Simulation summary

Compound  Space group  System  Theory  Work function [eV]  measured
Zr₂NbCN₂  #44  (010) surface plane, d_slab = 4.5 Å  DFT-PBEsol  2.8  -
GaAl  C2/m  (100) surface, 9.5 Å film  DFT-PBEsol  4.1  -
rock-salt titanium nitride  -  (110) surface plane, d_slab = 10.5 Å  DFT-PBEsol  2.9  TiN (Fm-3m): work function = 4.6 eV
hafnium disulfide  -  point defect V_Hf⁰ in a sheet, calculated in a cell of 36 atoms  DFT-PBEsol  6.5  -
AgCuO₄  #74  (110) surface plane, d_slab = 6.1 Å  DFT-PBEsol  6.9  -
Ni₂CuSn  #40  (100) surface plane, d_slab = 6.4 Å  DFT-r2SCAN  4.7  -
vanadium dioxide(R)  -  (001) surface plane, d_slab = 5.6 Å  revPBE  4.5  VO2 (P21/c): work function = 4.81 eV
diplatinum silicide  #139  (100) surface plane, d_slab = 9.9 Å  DFT-PBE  5.2  Pt2Si (I4/mmm): work function = 5.6 eV